DFT results

When Ge-site W in argutite (GeO2) (charge +1, spin 1/2, about D2h symmetry, nucleus: Ge with 6 O at 1.85 to 1.92 Å, 2.95 Å from the atom with the most spin, mean of 2 alike) is calculated with DD-PBE0 on HSE06 geometries (remark: the sign means little, as η is near 1), the e²qQ/h of ⁷³Ge is -19.0 MHz.